Computed values

We ran SevenNet-l3i5 (machine-learned potential) on the neutral V_S defect (site 2 of 6) in Zn₇S₆Se in R3m, No. 160 (pure-element reservoirs, 42-atom supercell) and found that its E_f is 3.91 eV. We ran rev-vdW-DF2 on Sn₃PbSe₄ in Pm, No. 6 (remark: doubtful) and found that its m_e* is 0.20 mₑ. We ran mBEEF on AlGa₂Pt₄Y in R3̄m, No. 166 and found that its density of electronic states g(E) within roughly 0.4 eV on either side of the Fermi level is 0.267 states/eV per atom. When Co₄AsP₃S₄ in Cm, No. 8 is calculated with r2SCAN (remark: doubtful: the gap is so narrow that the bands may be inverted), the hole effective mass (harmonic mean over directions) is 0.393 mₑ. When Ag substituting for Cu (next to 3 Co and 9 Cu) in CoNi4Cu3 in P3m1 (8.33% Ag) is calculated with PBEsol, the a is 2.480 angstrom, the lattice constant c is 16.40 angstrom, the mean distance between the dopant and its 12 nearest neighbours is 2.546 angstrom and the volume change per atom is 1.749 %. We ran PET-OMat-S (machine-learned potential) on a Zr₂Te(1 0 0) slab in C2/m, No. 12 (thickness t = 15.2 Å) and found that its surface energy σ is 0.67 J/m². When the neutral Zn_Tl defect in ZnTlCl₃ in Cc, No. 9 (30-site supercell) is calculated with r2SCAN, the net spin magnetic moment per cell is 1 Bohr magnetons and the maximum atom-resolved spin moment is 0.367 Bohr magnetons. We ran LDA on the Ag_Ni defect (site 4 of 4) in Ni₉Fe₂Mn in Cmmm, No. 65 (dopant: Ag, 11.1%) and found that its density of electronic states g(E) within roughly 0.4 eV on either side of the Fermi level is 0.860 states/eV per atom, its spin polarisation of the electronic states near the Fermi level is -41.38 %, its net spin magnetic moment per cell is 13.92 Bohr magnetons and its maximum atom-resolved spin moment is 3.474 Bohr magnetons. We ran PET-OMat-S+D3(BJ) (machine-learned potential) on ZrSrBaS₂Te₂ in Cmcm, No. 63 and found that its mean atomic volume is 29.9 Å³/atom. When an Ag₈As(1 0 0) slab in I4/mmm, No. 139 (thickness t = 4.3 Å) is calculated with HSE06, the theoretical band gap is 0.00 eV. When a Sn₃Si₆C(0 1 0) slab in Imm2, No. 44 (thickness t = 5.9 Å) is calculated with HSE06, the theoretical band gap is 0.00 eV. When TiTaIn2 in P4/mmm is calculated with PBEsol, the elastic constant C13 is 95.78 GPa, the elastic constant C33 is 183.4 GPa, the elastic constant C44 is 86.09 GPa, the Hill-averaged Poisson ratio is 0.299, the longitudinal wave velocity of the polycrystalline aggregate is 4.543 km/s and the polycrystalline transverse sound velocity is 2.430 km/s.